1. monoclinic Cs3UBr6 (P21/c, no. 14): r²SCAN+U first-neighbor distance r(U–Br) 2.92 Å, first-neighbor distance r(Cs–Br) 3.54 Å
2. tetragonal Mn2GeSe4 (I-4, no. 82): r²SCAN+rVV10 first-neighbor distance r(Ge–Se) 2.38 Å, first-neighbor distance r(Mn–Se) 2.51 Å
3. Ba2CuAu6Ga (R-3m): DFT (r2SCAN) first-neighbor distance r(Au–Ga) 2.52 Å, first-neighbor distance r(Cu–Au) 2.54 Å, first-neighbor distance r(Ba–Au) 3.48 Å
4. triclinic Rb2TiSe2S (P-1, no. 2): r²SCAN+rVV10 first-neighbor distance r(Ti–S) 2.33 Å, first-neighbor distance r(Ti–Se) 2.33 Å, first-neighbor distance r(Rb–Se) 3.41 Å